Computed values

| Formula | Case | Theory | Result |
|---|---|---|---|
| gaseous GeEt2⁺ | doublet, cation of: diethylgermanium | ωB97X-D3(BJ) | germanium–carbon distance (centre to ligand) 1.944 Å; angle subtended at Ge by two C atoms 119 ° |
| gaseous GeMe(OH)⁺ | doublet, cation of: hydroxo(methyl)germanium | ωB97X-D3(BJ) | Ge–C distance 1.975 Å; Ge–O distance 1.714 Å; angle between the Ge–C and Ge–O bonds 109 ° |
| gaseous GeMe3(OSiMe3)⁺ | doublet, cation of: trimethyl(trimethylsiloxy)germane | ωB97X-D3(BJ) | germanium–carbon distance (centre to ligand) 1.933 Å; Ge–O distance 1.863 Å; minimum bond angle θ(C–Ge–C) 114 °; θ_max(C–Ge–C) 115 °; smallest angle between Ge–C and Ge–O bonds at the same Ge atom 103 °; maximum C-Ge-O angle 104 ° |
| gaseous GeMe2(NH2)2 | name: diaminodimethylgermane | ωB97X-D3(BJ) | germanium–carbon distance (centre to ligand) 1.940 Å; germanium–nitrogen distance (centre to ligand) 1.851 Å; angle subtended at Ge by two C atoms 115 °; angle between the Ge–C and Ge–N bonds 106 °; angle subtended at Ge by two N atoms 116 ° |
| gaseous GeMeCl2⁺ | singlet, cation of: dichloro(methyl)germanium | ωB97X-D3(BJ) | Ge–C distance 1.905 Å; germanium–chlorine distance (centre to ligand) 2.051 Å; smallest angle between Ge–C and Ge–Cl bonds at the same Ge atom 122 °; maximum C-Ge-Cl angle 123 °; angle subtended at Ge by two Cl atoms 114 ° |
| gaseous GeMe3(OCH2CF3) | - | PBE0-D3(BJ) | d(Ge-C), centre to ligand 1.943 Å; d(Ge-O), centre to ligand 1.811 Å; IAO net atomic charge on the central germanium atom 1.21 e; QTAIM atomic charge q(Ge) at the central atom 1.82 e |